Computed values

Q: What does PET-OMat-S (machine-learned potential) give for Ga4Al2PSb5 (R3)?
A: The bulk modulus is 48 GPa.

Task: estimate the PET-OMat-S (machine-learned potential) result for MgLaCd (Cmcm).
Answer: bulk modulus 36 GPa

Task: estimate the PET-MAD-S 1.6 (machine-learned potential) result for CaIr2GaSi (P4/nmm).
Answer: bulk modulus 144 GPa

Q: What does GGA-PBEsol give for TaMn3Ni12 (P4/mmm)?
A: The bulk modulus is 212 GPa.

Q: What does MACE-MPA-0 (machine-learned potential) give for TiAlCu3 (R3m)?
A: The bulk modulus is 122 GPa.

Q: What does PET-OMat-S (machine-learned potential) give for Ba4Cu2Au (C2/m)?
A: The bulk modulus is 17 GPa.

Task: estimate the PET-OMat-S (machine-learned potential) result for WIr5Al4 (P4/mmm).
Answer: bulk modulus 248 GPa

Task: estimate the PET-MAD-S 1.6 (machine-learned potential) result for BaPdCuSi (R3m).
Answer: bulk modulus 62 GPa

Q: What does r²SCAN give for Ca3Cd4 (Immm)?
A: The bulk modulus is 33 GPa.

Q: What does GFN1-xTB (tight binding) give for ordered Ga0.375Al0.625P0.625As0.375 (Cm)?
A: The bulk modulus is 66 GPa.

Q: What does MACE-MPA-0 (machine-learned potential) give for RbCuH2 (Fd-3m)?
A: The bulk modulus is 37 GPa.

Task: estimate the GGA-PBEsol result for Hf6FeAs2 (P-62m).
Answer: bulk modulus 147 GPa

Task: estimate the PET-OMat-S (machine-learned potential) result for ordered AlP0.25As0.5Sb0.25 (I-4).
Answer: bulk modulus 65 GPa

Task: estimate the r²SCAN result for Zr4Ta2Si5 (C2/m).
Answer: bulk modulus 102 GPa

Task: estimate the GGA-PBEsol result for TaCuZn2 (P4mm).
Answer: bulk modulus 145 GPa

Q: What does SevenNet-0 (machine-learned potential) give for Co2Ni2CuRu2 (Pm)?
A: The bulk modulus is 224 GPa.